Compound	Case	Method	Remark	A_iso(⁵¹V) [MHz]	b(⁵¹V) (A∥ = a + 2b) [MHz]
4H-SiC	substitutional vanadium impurity at the silicon site adjacent to a substitutional scandium impurity at the silicon site, 4H polytype, charge -1, spin 1/2, on the quasi-cubic site of Si and the quasi-cubic site of Si, about C1 symmetry, nucleus: V with 4 C at 1.88 to 2.00 Å, part of the defect and with the most spin	PBEsol on HSE06 geometries	transition-metal guests' couplings missed their lab check; the orbital term is left out, and may be large	-59.4	-78.7